First-principles data

an O vacancy with added N near the interface of monoclinic HfO2(001) on amorphous SiO2, 0.6 Å into the amorphous SiO2 from interface 1
functional: HISS
remark: one site in one model; a metastable level in HSE06; the defect moves or rebonds away from this site; includes a wider rearrangement of the stack; the same calculation in HSE06 missed its lab check
Fermi level above the monoclinic HfO2 VBM at which charge states +1 and 0 have equal formation energy: 3.77 eV

a shorted capacitor of polar (Pca21) ZrO2 (001) between Hf(0001) electrodes, 8 cation planes thick, hcp Hf strained to fit the film, abrupt single-domain model, polarization counted from cubic fluorite
functional: PBEsol with a finer k-mesh on r²SCAN+rVV10 geometries
remark: the same calculation in r2SCAN+rVV10 missed its lab check; includes any change in the interface's bonding
Δφ_Bn on switching P from pointing toward the electrode to pointing away from it: 0.15 eV